clean Si(100)-p(2×2) buckled-dimer surface after addition of 8.5 Cl atoms per nm², recoil ejection of SiCl2 from the surface, center-of-mass impulse on SiCl₂ along the outward normal, with its Si atom 3.57 Å below the highest atom and 2 Si-Si bonds to the substrate, cell area 1.18 nm², T = 0 K | r²SCAN (remark: Bader's method divides the host's own bonds unreliably) | Bader charge of the kicked Si (before the kick): 1.15 e | mean Bader charge of the Si bonded to it (before the kick): 0.07 e